When KLaO6Sn2 in I-42m ((001) biaxial strain, ε = +2%) is calculated with DFT (r2SCAN), the me* is 0.33 m_e.

When Cl6KRbSn in I-4 is calculated with LAK, the me* is 0.55 m_e.